Relaxed structures from a DFT study of HCOOH adsorbed on Ru(0001) precovered with 1.3 dmpd per nm²

They can include metastable forms and reference structures, such as a clean host or a free molecule. Learned potentials proposed many of the starting structures, and made any amorphous part.

A slab (C15H24O2Ru100), relaxed in rev-vdW-DF2 with the first 50 atoms held:
141
Lattice="13.5531 0 0 -6.7765 11.7373 0 0 0 25" pbc="T T F"
Ru 0 1.565 6
Ru 2.711 1.565 6
Ru 5.421 1.565 6
Ru 8.132 1.565 6
Ru 10.842 1.565 6
Ru -1.355 3.912 6
Ru 1.355 3.912 6
Ru 4.066 3.912 6
Ru 6.777 3.912 6
Ru 9.487 3.912 6
Ru -2.711 6.26 6
Ru 0 6.26 6
Ru 2.711 6.26 6
Ru 5.421 6.26 6
Ru 8.132 6.26 6
Ru -4.066 8.607 6
Ru -1.355 8.607 6
Ru 1.355 8.607 6
Ru 4.066 8.607 6
Ru 6.776 8.607 6
Ru -5.421 10.955 6
Ru -2.711 10.955 6
Ru 0 10.955 6
Ru 2.711 10.955 6
Ru 5.421 10.955 6
Ru 1.355 0.782 8.138
Ru 4.066 0.782 8.138
Ru 6.777 0.782 8.138
Ru 9.487 0.782 8.138
Ru 12.198 0.782 8.138
Ru 0 3.13 8.138
Ru 2.711 3.13 8.138
Ru 5.421 3.13 8.138
Ru 8.132 3.13 8.138
Ru 10.843 3.13 8.138
Ru -1.355 5.477 8.138
Ru 1.355 5.477 8.138
Ru 4.066 5.477 8.138
Ru 6.777 5.477 8.138
Ru 9.487 5.477 8.138
Ru -2.711 7.825 8.138
Ru 0 7.825 8.138
Ru 2.711 7.825 8.138
Ru 5.421 7.825 8.138
Ru 8.132 7.825 8.138
Ru -4.066 10.172 8.138
Ru -1.355 10.172 8.138
Ru 1.355 10.172 8.138
Ru 4.066 10.172 8.138
Ru 6.777 10.172 8.138
Ru -1.348 8.611 10.236
Ru -0.01 1.567 10.271
Ru 2.706 1.567 10.278
Ru 5.419 1.565 10.269
Ru 8.121 1.566 10.268
Ru 10.844 1.568 10.263
Ru -1.352 3.913 10.277
Ru 1.356 3.916 10.279
Ru 4.059 3.922 10.263
Ru 6.767 3.922 10.272
Ru 9.49 3.909 10.283
Ru 8.129 6.248 10.285
Ru -2.715 6.259 10.266
Ru -0.003 6.262 10.274
Ru 2.715 6.263 10.277
Ru 5.427 6.251 10.26
Ru -4.055 8.594 10.253
Ru 1.356 8.604 10.272
Ru 4.061 8.617 10.273
Ru 6.779 8.611 10.273
Ru -5.423 10.945 10.276
Ru -2.714 10.951 10.296
Ru 0.005 10.959 10.283
Ru 2.706 10.953 10.281
Ru 5.411 10.954 10.273
Ru 1.33 0.801 12.321
Ru 4.066 0.779 12.337
Ru 6.807 0.757 12.333
Ru 9.465 0.814 12.323
Ru 12.19 0.822 12.32
Ru -0.004 3.135 12.341
Ru 8.162 3.118 12.331
Ru 10.844 3.128 12.344
Ru 9.483 5.438 12.33
Ru -1.347 5.45 12.332
Ru 1.302 5.479 12.332
Ru 0.017 7.811 12.335
Ru 2.686 7.838 12.347
Ru 5.418 7.831 12.332
Ru 8.121 7.804 12.35
Ru 1.346 10.174 12.329
Ru 2.675 3.106 12.355
Ru 5.423 3.099 12.407
Ru 4.024 5.508 12.446
Ru 6.825 5.471 12.351
Ru -2.684 7.792 12.423
Ru -4.115 10.202 12.415
Ru -1.335 10.182 12.364
Ru 4.039 10.211 12.408
Ru 6.785 10.205 12.356
C 4.152 7.016 14.119
C 4.166 2.524 14.17
C -1.773 8.74 14.216
C -4.325 8.849 14.206
H 3.138 2.974 14.323
H 5.148 7.53 14.332
H 8.346 8.105 14.272
H -1.692 9.873 14.306
C 5.242 4.799 14.36
C 7.308 10.398 14.447
H 2.101 11.35 14.367
C 5.316 3.349 14.532
H 6.225 5.32 14.502
H 3.332 7.655 14.52
C -3.063 8.141 14.507
H 4.176 1.507 14.605
C 4.067 5.621 14.572
O 4.183 10.142 14.586
C -4.773 10.181 14.553
H -0.91 8.269 14.711
H 6.704 9.595 14.907
H -6.556 11.368 14.863
H 6.55 1.703 15.211
H 7.362 3.287 15.235
H 2 5.689 15.207
H 9.552 6.33 15.239
C 6.4 2.777 15.409
H -2.23 6.352 15.404
O 2.341 11.238 15.369
H 2.44 0.339 15.482
C -3.135 6.975 15.464
C 3.468 10.587 15.492
H -2.939 10.967 15.476
C 2.969 5.29 15.553
C -4.032 11.023 15.567
H 2.849 4.217 15.737
H 6.135 2.9 16.477
H 3.205 5.767 16.522
H -3.243 7.34 16.503
H 3.767 10.447 16.545
H -4.306 10.684 16.585

A slab (C15H24O2Ru100), relaxed in rev-vdW-DF2 with the first 50 atoms held:
141
Lattice="13.5531 0 0 -6.7765 11.7373 0 0 0 25" pbc="T T F"
Ru 0 1.565 6
Ru 2.711 1.565 6
Ru 5.421 1.565 6
Ru 8.132 1.565 6
Ru 10.842 1.565 6
Ru -1.355 3.912 6
Ru 1.355 3.912 6
Ru 4.066 3.912 6
Ru 6.777 3.912 6
Ru 9.487 3.912 6
Ru -2.711 6.26 6
Ru 0 6.26 6
Ru 2.711 6.26 6
Ru 5.421 6.26 6
Ru 8.132 6.26 6
Ru -4.066 8.607 6
Ru -1.355 8.607 6
Ru 1.355 8.607 6
Ru 4.066 8.607 6
Ru 6.776 8.607 6
Ru -5.421 10.955 6
Ru -2.711 10.955 6
Ru 0 10.955 6
Ru 2.711 10.955 6
Ru 5.421 10.955 6
Ru 1.355 0.782 8.138
Ru 4.066 0.782 8.138
Ru 6.777 0.782 8.138
Ru 9.487 0.782 8.138
Ru 12.198 0.782 8.138
Ru 0 3.13 8.138
Ru 2.711 3.13 8.138
Ru 5.421 3.13 8.138
Ru 8.132 3.13 8.138
Ru 10.843 3.13 8.138
Ru -1.355 5.477 8.138
Ru 1.355 5.477 8.138
Ru 4.066 5.477 8.138
Ru 6.777 5.477 8.138
Ru 9.487 5.477 8.138
Ru -2.711 7.825 8.138
Ru 0 7.825 8.138
Ru 2.711 7.825 8.138
Ru 5.421 7.825 8.138
Ru 8.132 7.825 8.138
Ru -4.066 10.172 8.138
Ru -1.355 10.172 8.138
Ru 1.355 10.172 8.138
Ru 4.066 10.172 8.138
Ru 6.777 10.172 8.138
Ru 8.137 6.257 10.25
Ru -5.416 10.958 10.229
Ru 0.004 1.559 10.269
Ru 2.707 1.565 10.281
Ru 5.42 1.568 10.278
Ru 8.135 1.557 10.253
Ru 10.839 1.568 10.293
Ru -1.354 3.911 10.282
Ru 1.352 3.916 10.269
Ru 4.062 3.91 10.273
Ru 6.773 3.912 10.272
Ru 9.496 3.912 10.27
Ru -2.711 6.25 10.285
Ru 0.002 6.252 10.288
Ru 2.71 6.255 10.273
Ru 5.421 6.26 10.282
Ru -4.076 8.6 10.279
Ru -1.362 8.599 10.27
Ru 1.354 8.603 10.272
Ru 4.058 8.608 10.265
Ru 6.779 8.617 10.264
Ru 5.424 10.944 10.273
Ru -2.703 10.961 10.275
Ru -0.004 10.959 10.264
Ru 2.702 10.956 10.279
Ru 4.039 0.798 12.324
Ru 9.543 0.779 12.349
Ru 12.168 0.788 12.327
Ru 0.009 3.107 12.331
Ru 2.699 3.122 12.338
Ru 8.139 3.117 12.345
Ru 10.847 3.117 12.331
Ru 9.494 5.44 12.344
Ru 1.387 5.469 12.336
Ru 4.055 5.471 12.335
Ru -2.704 7.833 12.314
Ru 0.001 7.806 12.34
Ru 2.748 7.798 12.332
Ru 5.369 7.83 12.342
Ru -1.387 10.138 12.343
Ru -4.036 10.174 12.34
Ru 4.067 10.164 12.324
Ru 1.353 0.811 12.355
Ru 6.726 0.807 12.447
Ru 5.405 3.163 12.353
Ru -1.348 5.471 12.411
Ru 6.756 5.475 12.353
Ru 1.356 10.133 12.418
Ru 6.758 10.189 12.428
Ru 8.157 7.793 12.477
C 6.852 2.312 14.125
C 8.104 6.256 14.106
C 0.037 9.543 14.142
C -5.443 10.764 14.107
H 7.862 2.796 14.347
H -0.996 9.997 14.292
H -4.396 10.319 14.254
C 7.897 0.079 14.368
H 0.526 4.367 14.381
H 7.11 5.748 14.352
C 7.065 8.473 14.389
H 1.342 0.05 14.543
H 8.882 0.586 14.527
H 6.042 2.969 14.52
H 8.941 5.591 14.45
H 6.081 7.966 14.547
C 6.993 9.93 14.548
C 1.177 10.365 14.541
C 6.73 0.916 14.566
O -1.543 5.594 14.607
C 8.234 7.639 14.586
H 0.029 8.523 14.581
H 4.654 1.013 15.166
H -3.241 7.515 15.169
H 2.427 8.742 15.247
H 5.757 11.539 15.312
O 0.296 4.488 15.383
H 3.141 10.37 15.405
C 5.611 0.595 15.526
C -0.821 5.153 15.51
C -4.184 7.964 15.524
C 2.206 9.796 15.478
H 5.068 9.902 15.499
C 5.998 10.487 15.53
H -4.031 9.041 15.659
H -1.301 11.258 15.696
H 5.833 1.059 16.505
H 9.145 7.535 16.519
H 1.85 9.861 16.524
H -1.103 5.31 16.566
H 6.401 10.424 16.559

A slab (C15H24O2Ru100), relaxed in rev-vdW-DF2 with the first 50 atoms held:
141
Lattice="13.5531 0 0 -6.7765 11.7373 0 0 0 25" pbc="T T F"
Ru 0 1.565 6
Ru 2.711 1.565 6
Ru 5.421 1.565 6
Ru 8.132 1.565 6
Ru 10.842 1.565 6
Ru -1.355 3.912 6
Ru 1.355 3.912 6
Ru 4.066 3.912 6
Ru 6.777 3.912 6
Ru 9.487 3.912 6
Ru -2.711 6.26 6
Ru 0 6.26 6
Ru 2.711 6.26 6
Ru 5.421 6.26 6
Ru 8.132 6.26 6
Ru -4.066 8.607 6
Ru -1.355 8.607 6
Ru 1.355 8.607 6
Ru 4.066 8.607 6
Ru 6.776 8.607 6
Ru -5.421 10.955 6
Ru -2.711 10.955 6
Ru 0 10.955 6
Ru 2.711 10.955 6
Ru 5.421 10.955 6
Ru 1.355 0.782 8.138
Ru 4.066 0.782 8.138
Ru 6.777 0.782 8.138
Ru 9.487 0.782 8.138
Ru 12.198 0.782 8.138
Ru 0 3.13 8.138
Ru 2.711 3.13 8.138
Ru 5.421 3.13 8.138
Ru 8.132 3.13 8.138
Ru 10.843 3.13 8.138
Ru -1.355 5.477 8.138
Ru 1.355 5.477 8.138
Ru 4.066 5.477 8.138
Ru 6.777 5.477 8.138
Ru 9.487 5.477 8.138
Ru -2.711 7.825 8.138
Ru 0 7.825 8.138
Ru 2.711 7.825 8.138
Ru 5.421 7.825 8.138
Ru 8.132 7.825 8.138
Ru -4.066 10.172 8.138
Ru -1.355 10.172 8.138
Ru 1.355 10.172 8.138
Ru 4.066 10.172 8.138
Ru 6.777 10.172 8.138
Ru 5.427 1.566 10.225
Ru 1.358 3.915 10.249
Ru -4.058 8.62 10.232
Ru 0.001 1.566 10.285
Ru 2.723 1.565 10.262
Ru 8.13 1.554 10.28
Ru 10.845 1.562 10.26
Ru -1.366 3.911 10.281
Ru 4.054 3.904 10.277
Ru 6.782 3.924 10.29
Ru 9.493 3.906 10.25
Ru -2.722 6.257 10.283
Ru -0.004 6.26 10.276
Ru 2.704 6.259 10.28
Ru 5.416 6.259 10.282
Ru 8.131 6.268 10.264
Ru -1.345 8.607 10.279
Ru 1.356 8.603 10.259
Ru 4.062 8.614 10.284
Ru 6.775 8.607 10.262
Ru -5.421 10.951 10.278
Ru -2.715 10.961 10.278
Ru -0.003 10.961 10.277
Ru 2.715 10.952 10.281
Ru 5.415 10.954 10.281
Ru 1.334 0.743 12.345
Ru 6.801 0.765 12.347
Ru 9.471 0.761 12.318
Ru 12.211 0.799 12.326
Ru 5.433 3.145 12.338
Ru -1.347 5.512 12.321
Ru 4.098 5.503 12.331
Ru 6.732 5.485 12.347
Ru -2.681 7.831 12.346
Ru 0.006 7.822 12.337
Ru 2.701 7.805 12.327
Ru 5.398 7.809 12.315
Ru -4.083 10.172 12.338
Ru -1.326 10.157 12.323
Ru 1.325 10.16 12.327
Ru 6.778 10.195 12.316
Ru 4.077 0.75 12.428
Ru -0.038 3.13 12.362
Ru 8.139 3.095 12.355
Ru 10.872 3.088 12.367
Ru 1.345 5.519 12.367
Ru 8.112 7.846 12.419
Ru 4.067 10.176 12.408
Ru 2.697 3.163 12.471
Ru 9.507 5.442 12.463
C 5.205 1.639 14.123
C 1.317 3.901 14.093
C 9.445 3.877 14.091
C -4.15 8.36 14.146
H 5.331 2.77 14.261
H 0.371 3.307 14.344
H 8.45 3.345 14.315
H -3.116 7.903 14.286
C 2.699 1.878 14.373
H 1.167 4.957 14.45
C 8.349 6.075 14.354
H 2.226 11.227 14.366
C 3.921 1.081 14.546
H 1.762 1.284 14.522
H 10.272 3.223 14.475
H 7.364 5.553 14.488
C 8.261 7.53 14.528
H 6.094 1.143 14.565
C 2.57 3.307 14.582
C 9.524 5.258 14.584
H -4.144 9.373 14.587
O 4.298 10.034 14.578
H 3.526 5.149 15.188
H -1.955 5.235 15.197
H 6.234 7.578 15.279
H 7.045 9.16 15.271
H -2.091 10.946 15.332
C 7.201 8.084 15.445
O 2.451 11.108 15.37
C 3.408 4.111 15.542
C 3.577 10.453 15.491
H -3.854 11.183 15.537
C -2.876 11.688 15.544
C -2.932 5.593 15.563
H 4.407 3.688 15.704
H -2.847 6.666 15.768
H 2.898 4.142 16.523
H 10.411 5.087 16.523
H 7.488 7.935 16.504
H 3.866 10.285 16.542
H 4.06 0.344 16.566

A slab (C15H24O2Ru100), relaxed in rev-vdW-DF2 with the first 50 atoms held:
141
Lattice="13.5531 0 0 -6.7765 11.7373 0 0 0 25" pbc="T T F"
Ru 0 1.565 6
Ru 2.711 1.565 6
Ru 5.421 1.565 6
Ru 8.132 1.565 6
Ru 10.842 1.565 6
Ru -1.355 3.912 6
Ru 1.355 3.912 6
Ru 4.066 3.912 6
Ru 6.777 3.912 6
Ru 9.487 3.912 6
Ru -2.711 6.26 6
Ru 0 6.26 6
Ru 2.711 6.26 6
Ru 5.421 6.26 6
Ru 8.132 6.26 6
Ru -4.066 8.607 6
Ru -1.355 8.607 6
Ru 1.355 8.607 6
Ru 4.066 8.607 6
Ru 6.776 8.607 6
Ru -5.421 10.955 6
Ru -2.711 10.955 6
Ru 0 10.955 6
Ru 2.711 10.955 6
Ru 5.421 10.955 6
Ru 1.355 0.782 8.138
Ru 4.066 0.782 8.138
Ru 6.777 0.782 8.138
Ru 9.487 0.782 8.138
Ru 12.198 0.782 8.138
Ru 0 3.13 8.138
Ru 2.711 3.13 8.138
Ru 5.421 3.13 8.138
Ru 8.132 3.13 8.138
Ru 10.843 3.13 8.138
Ru -1.355 5.477 8.138
Ru 1.355 5.477 8.138
Ru 4.066 5.477 8.138
Ru 6.777 5.477 8.138
Ru 9.487 5.477 8.138
Ru -2.711 7.825 8.138
Ru 0 7.825 8.138
Ru 2.711 7.825 8.138
Ru 5.421 7.825 8.138
Ru 8.132 7.825 8.138
Ru -4.066 10.172 8.138
Ru -1.355 10.172 8.138
Ru 1.355 10.172 8.138
Ru 4.066 10.172 8.138
Ru 6.777 10.172 8.138
Ru 4.072 3.918 10.23
Ru -2.705 10.951 10.245
Ru -0.011 1.565 10.268
Ru 2.716 1.572 10.262
Ru 5.41 1.554 10.272
Ru 8.128 1.557 10.274
Ru 10.845 1.563 10.264
Ru -1.364 3.913 10.279
Ru 1.359 3.901 10.277
Ru 6.786 3.915 10.275
Ru 9.483 3.914 10.266
Ru -2.706 6.252 10.253
Ru -0.003 6.259 10.287
Ru 2.71 6.259 10.277
Ru 5.42 6.268 10.286
Ru 8.133 6.26 10.27
Ru -4.068 8.603 10.277
Ru -1.345 8.604 10.282
Ru 1.358 8.599 10.283
Ru 4.064 8.61 10.258
Ru 6.766 8.601 10.284
Ru -0.005 10.943 10.28
Ru -5.424 10.951 10.283
Ru 2.712 10.951 10.281
Ru 5.421 10.951 10.281
Ru 1.304 0.784 12.341
Ru 6.796 0.763 12.321
Ru 9.476 0.753 12.338
Ru 12.241 0.764 12.331
Ru -0.002 3.118 12.324
Ru 5.447 3.122 12.335
Ru 8.099 3.09 12.345
Ru 4.063 5.439 12.331
Ru -1.302 5.471 12.349
Ru 1.318 5.468 12.327
Ru 6.766 5.455 12.312
Ru -2.707 7.809 12.346
Ru 0.015 7.825 12.339
Ru 8.142 7.855 12.346
Ru 1.321 10.192 12.327
Ru 6.808 10.19 12.325
Ru 2.697 3.137 12.434
Ru 10.845 3.091 12.42
Ru 9.44 5.494 12.447
Ru 2.675 7.798 12.392
Ru 5.441 7.769 12.407
Ru -1.319 10.131 12.365
Ru -4.09 10.166 12.354
Ru 4.057 10.21 12.353
Ru 4.096 0.744 12.468
C 9.517 2.505 14.144
C 4.048 3.698 14.122
C -4.002 7.021 14.13
C 4.111 8.271 14.129
C -2.746 10.934 14.095
H 8.481 2.957 14.287
H 5.087 3.241 14.265
H -3.745 10.427 14.338
C 2.988 1.416 14.383
C 10.588 4.785 14.371
H -2.991 7.498 14.358
H 3.061 7.824 14.359
H 2.003 0.91 14.538
C 10.649 3.333 14.545
H -1.981 5.294 14.528
O 5.157 7.617 14.528
H 8.745 7.681 14.529
H -1.916 10.269 14.456
C 4.156 0.579 14.58
H 9.506 1.488 14.589
C 2.92 2.872 14.551
H 4.068 4.721 14.557
C 9.421 5.623 14.565
O 4.054 9.655 14.551
H 4.972 9.874 14.835
H 6.235 0.472 15.164
H 7.342 5.753 15.155
H 11.904 1.721 15.264
H 1.69 4.484 15.314
H -0.947 3.353 15.428
C 5.283 0.895 15.529
C 11.675 2.774 15.492
H 0.988 2.851 15.487
C 1.922 3.429 15.529
C 8.287 5.305 15.509
H 5.423 1.971 15.691
H 8.127 4.231 15.657
H 5.065 0.438 16.512
H 11.307 2.837 16.534
H 8.513 5.744 16.499
H 2.316 3.359 16.56
